Simulation summary

MgZnSe₂ (P4̄m2), interstitial tantalum atom, ordered phase of the alloy by DFT-HSE06 (remark: a lower state may be missing; this method missed its lab check on levels) → emission width at 300 K (hole capture at charge +1) 0.45 eV
ferroelectric LiNbO₃, vanadium incorporated on the lithium sublattice by DFT-HSE06 (remark: this method missed its lab check on levels) → emission width at 300 K (hole capture at charge +2) 0.73 eV
MgZnO₂ (Pmc2₁), indium incorporated on the magnesium sublattice, ordered phase of the alloy by DD-RSH-CAM (remark: a lower state may be missing; this method missed its lab check on levels) → emission width at 300 K (hole capture at charge 0) 0.45 eV
InAl3As4 (P-43m), Ti on Al's site, an ordered alloy by DFT-HSE06 (remark: this method missed its lab check on levels) → emission width at 300 K (hole capture at charge -1) 0.20 eV
GaAl₇N₈ (Cm), potassium incorporated on the aluminum sublattice, atomically ordered alloy, substitution at the 2a Wyckoff site, 4 neighbouring N atoms, average site–N distance 1.90 Å by DD-RSH-CAM (remark: a lower state may be missing) → emission width at 300 K (electron capture at charge -1) 0.62 eV
Mg3CdTe4 (P-43m), Co on Cd's site, an ordered alloy by DFT-HSE06 (remark: this method missed its lab check on levels) → emission width at 300 K (hole capture at charge -1) 0.25 eV
yttrium aluminum garnet (Y₃Al₅O₁₂), lithium incorporated on the aluminum sublattice, Wyckoff position 24d, coordinated by 4 O at an average distance of 1.77 Å by DD-RSH-CAM → emission width at 300 K (electron capture at charge -1) 0.80 eV
cubic La₂O₃, boron incorporated on the oxygen sublattice by DFT-HSE06 (remark: an unsure finite-size correction) → emission width at 300 K (hole capture at charge +4) 0.52 eV
ZrSiO₄ (I4₁/amd), interstitial palladium atom by DD-RSH-CAM (remark: a lower state may be missing; this method missed its lab check on levels) → emission width at 300 K (electron capture at charge +2) 0.80 eV
tetragonal BaTiO3 (P4mm), Pd on Ba's site by DD-RSH-CAM (remark: the perfect host is probably unstable at 0 K) → emission width at 300 K (electron capture at charge +1) 0.71 eV
MgZn3Se4 (P-43m), Sn on Zn's site, an ordered alloy by DD-RSH-CAM → emission width at 300 K (hole capture at charge +1) 0.42 eV
Zn₂SnO₄ (P4₁22), erbium incorporated on the tin sublattice by DD-RSH-CAM (remark: a charge may not be stable; this method missed its lab check on levels) → emission width at 300 K (electron capture at charge 0) 0.73 eV
1T-HfS₂ (P3̄m1), cadmium incorporated on the hafnium sublattice by DFT-HSE06 (remark: not converged with the cell's size; a charge may not be stable) → emission width at 300 K (electron capture at charge -1) 0.32 eV
zinc-blende AlAs (F-43m), interstitial Mn by DFT-HSE06 (remark: a lower state may be missing; this method missed its lab check on levels) → emission width at 300 K (hole capture at charge +1) 0.37 eV
ZnTe, gadolinium incorporated on the zinc sublattice by DFT-HSE06 (remark: this method missed its lab check on levels) → emission width at 300 K (hole capture at charge 0) 0.30 eV
cristobalite-like GeSe2 (I-42d), Pt on Ge's site by DD-RSH-CAM (remark: a lower state may be missing) → emission width at 300 K (electron capture at charge 0) 0.29 eV
rhombohedral YOF (R-3m), Pt on Y's site by DD-RSH-CAM → emission width at 300 K (electron capture at charge 0) 0.78 eV
HfZrO4 (P-1), Co on Zr's site, an ordered alloy by DD-RSH-CAM (remark: this method missed its lab check on levels) → emission width at 300 K (electron capture at charge -1) 0.76 eV
wurtzite BeO, erbium incorporated on the beryllium sublattice by DD-RSH-CAM (remark: the carriers may be the host's own; this method missed its lab check on levels) → emission width at 300 K (hole capture at charge 0) 0.84 eV